Calculated properties

Compound & Symmetry & Theory & CBM effective mass [m0] \\
\hline
MgAu2F8 & C2/m & HSE06+D3(BJ) & 1.18 \\